Simulation summary

r2SCAN gives tetragonal CuMg$_2$InSe$_4$ (space group I$\bar{4}$2m) (temperature: 300) a maximum directional lattice thermal conductivity at 300 K from the Boltzmann transport equation with r2SCAN of 7.09 W/m-K, a mean κ$_{lat}$ at 300 K with no phonon–isotope scattering (r2SCAN phonon BTE) of 6.78 W/m-K, a proportion of heat-carrying phonon scattering due to four-phonon interactions in an r2SCAN BTE calculation at 300 K of 21.0 %, a mean free path above which phonons carry half of the heat at 300 K (Boltzmann transport, r²SCAN) of 90.7 nm, an a-axis lattice thermal conductivity at 300 K (r2SCAN, phonon BTE) of 7.09 W/m-K and a BTE-calculated b-direction phonon thermal conductivity κ$_{ph}$ at 300 K in r2SCAN of 7.09 W/m-K.